First-principles data

RPBE//rev-vdW-DF2 run on dissociation of adsorbed SiHCl₃ into adsorbed SiHCl₂ and an adsorbed Cl atom on Si-terminated IrSi(011) (axes b < a < c) (remark: the path may rise further; only an estimate, as no saddle converged; the reactant is unbound in this method, so this means little) finished: intrinsic activation energy of the surface step, from the adsorbed reactant = 0.17 eV
optB88-vdW//rev-vdW-DF2 run on dissociation of adsorbed Al(N(CH₃)₂) into Al* and N(CH₃)₂* on Mo(111) (remark: the same calculation in rev-vdW-DF2 missed its lab check) finished: intrinsic activation energy of the surface step, from the adsorbed reactant = 0.41 eV
RPBE//rev-vdW-DF2 run on the reaction Zn(C2H5)(hfac)* → Zn(hfac)* + C2H5* on Cu(111), hfac: hexafluoroacetylacetonate (remark: the reactant is unbound in this method, so this means little; the top lies below the separated reactants or products) finished: intrinsic activation energy of the surface step, from the adsorbed reactant = -0.05 eV
RPBE//rev-vdW-DF2 run on Rh(cyclo-CCHCHCHCH)* → Rh* + cyclo-CCHCHCHCH* on Rh(211) finished: intrinsic activation energy of the surface step, from the adsorbed reactant = 0.87 eV
RPBE//rev-vdW-DF2 run on CH₂NH* dissociation into CH₂* and NH* on Ni(111) finished: intrinsic activation energy of the surface step, from the adsorbed reactant = 0.88 eV, TS energy vs. gas-phase reactant = 0.47 eV
optB88-vdW//rev-vdW-DF2 run on the reaction CH3CHC(O)CHC* → CH3CC(O)CHC* + H* on Ru(0001) (remark: the same calculation in rev-vdW-DF2 missed its lab check) finished: intrinsic activation energy of the surface step, from the adsorbed reactant = 0.86 eV
r2SCAN+rVV10//rev-vdW-DF2 run on Co(cyclo-C(CHCH₃)CHCHCHCH)* → Co* + cyclo-C(CHCH₃)CHCHCHCH* on Co(0001) (remark: the same calculation in rev-vdW-DF2 missed its lab check; its magnetic state may differ from rev-vdW-DF2's) finished: intrinsic activation energy of the surface step, from the adsorbed reactant = 0.23 eV
r2SCAN+rVV10//rev-vdW-DF2 run on elementary step CCHCHCHCHC* + * → CCHCHCCHC* + H* on C54-TiSi₂(111) with Si termination (remark: the same calculation in rev-vdW-DF2 missed its lab check; the surface itself rearranges; the barrier may be far too high, as the path may not begin at the reactant's lowest pose) finished: intrinsic activation energy of the surface step, from the adsorbed reactant = 1.27 eV
RPBE//rev-vdW-DF2 run on CH₂CN(ads) → CHCN(ads) + H(ads) on Si-terminated CoSi₂(111) finished: intrinsic activation energy of the surface step, from the adsorbed reactant = 0.88 eV
r2SCAN+rVV10//rev-vdW-DF2 run on the reaction CHCHC* → CHC* + CH* on Al-terminated RuAl(100) (remark: the same calculation in rev-vdW-DF2 missed its lab check) finished: intrinsic activation energy of the surface step, from the adsorbed reactant = 1.67 eV
optB88-vdW//rev-vdW-DF2 run on MoNF* → MoN* + F* on the Mo/N-terminated β-Mo₂N(001) surface (remark: the same calculation in rev-vdW-DF2 missed its lab check) finished: intrinsic activation energy of the surface step, from the adsorbed reactant = 1.16 eV
RPBE//rev-vdW-DF2 run on loss of one H atom from adsorbed CNH to the Co/Si-terminated CoSi(100) surface, leaving CN* and H* finished: intrinsic activation energy of the surface step, from the adsorbed reactant = 1.22 eV